DFT results

Calculations on a freestanding (10-10)-oriented film of wurtzite AlN (P63mc, 6 cation layers thick) (3×2 cell, bare, doped with 1 Sc for Al per 92 Å² cell, dopants in the second cation layer) with r2SCAN on r2SCAN+rVV10 geometries (remark: not checked against measurements) yield a solution energy (taking up rock-salt ScN and giving off wurtzite AlN) of 1.104 eV per Sc and a change in vacuum-level discontinuity on dopant incorporation (surface near the dopants minus remote surface) of -0.11 eV.

Calculations on a freestanding (110)-oriented rutile TiO2 (P42/mnm) film 6 cation layers thick (2×1 cell, bare, doped with 2 Sc for Ti and 1 O vacancy per 38 Å² cell, dopants in the middle layers) with r2SCAN on r2SCAN+rVV10 geometries (remark: not checked against measurements) yield a solution energy (taking up bixbyite Sc2O3 and giving off rutile TiO2) of 1.096 eV per Sc and an absolute change in vacuum-level offset upon doping of 0.11 eV.